Computed values

Crystal	Symmetry	Theory	Result
RbNaAgBi	P2_1/m	HSE	calculated band gap Eg 1.09 eV
VOI	Pmmn	r2SCAN+U+rVV10	calculated minimum vertical gap between the valence and conduction bands 0.88 eV; bandgap calculated with spin–orbit coupling (SOC) 0.68 eV
AgC2S2O6F6	P-1	r2SCAN+rVV10	net magnetization 0.00 Bohr magnetons per atom
Cs2Ge3Cl8	C2/m	r2SCAN+rVV10	shortest Ge–Cl bond length 2.49 Å; shortest Cs–Cl bond length 3.35 Å
LaRhIrGe2	P4/nmm	r²SCAN	mean La Bader volume 20.4 Å³; mean Rh Bader volume 19.5 Å³; mean Ir Bader volume 22.9 Å³; mean Ge Bader volume 15.4 Å³
C17H11N3	P-1	r2SCAN+rVV10	n-type DOS effective mass 3.8 m_e; effective DOS Nc (T = 300 K) 1.9e+20 cm^-3; energy offset of the second conduction band from the first 0.19 eV; hole effective mass 6.7 m_e; valence-band density-of-states effective mass 6.3 m_e; effective density of states for holes at T = 300 K 4e+20 cm^-3
Y2PuN3	C2/m	r²SCAN	bandgap calculated with spin–orbit coupling (SOC) 0.00 eV
MoSb2S	C2/m	r²SCAN	Fermi-level DOS projected onto Mo 4d orbitals (per eV per Mo atom) 0.30; Fermi-level DOS projected onto Sb 5s orbitals (per eV per Sb atom) 0.012; Fermi-level DOS projected onto Sb 5p orbitals (per eV per Sb atom) 0.11; Fermi-level DOS projected onto S 3p orbitals (per eV per S atom) 0.045
La2Au3Si3	Pmmn	r²SCAN	NN Si–Si separation 2.38 Å; shortest Au–Si bond length 2.46 Å; shortest La–Au bond length 3.28 Å; shortest La–Si bond length 3.28 Å
Cs2Sc2PaTe6	C2/m	HSE	calculated minimum vertical gap between the valence and conduction bands 2.03 eV
KCeI4	C2/m	r2SCAN+rVV10	K-site Vzz -0.90 ×10²¹ V/m²; η of the EFG at K 1; magnitude of the K quadrupole coupling constant 1.32 MHz; highest pure quadrupole resonance frequency of potassium 0.759 MHz
Mg5Pt4Ge	P4/mmm	r²SCAN	CIELAB lightness L* 90; a* value -1; CIE b* 5; CIELAB chroma 5
CrRh6Zn5	Cmmm	r²SCAN	mean Cr spin magnetic moment including the spin polarization it induces 2.36 μB
MgPd	P4/mmm	r²SCAN	spectral width of the indefinite-permittivity range 0.00 eV; mean imaginary part of the interband dielectric function from 800 to 2500 nm 11
HfGa	Cmcm	r²SCAN	interband contribution to ε2 at 3 eV 12; interband contribution to ε2 at 5 eV 9.7
Pd6AuIn5	Immm	r²SCAN	bandgap calculated with spin–orbit coupling (SOC) 0.00 eV